At the DFT (PBEsol) level, Bi<sub>Te</sub> (site 1 of 2) in Ge<sub>6</sub>S<sub>3</sub>SeTe<sub>2</sub> in P1 (1 of 4 replaced) shows a substitution energy of 0.94 eV.

At the HSE06 hybrid DFT level, the (11-20) facet of TiVN in P3m1 (slab thickness = 4.3 Å) shows an electronic density of states near the Fermi level (within about 0.2 eV) of 0.480 states/eV per atom.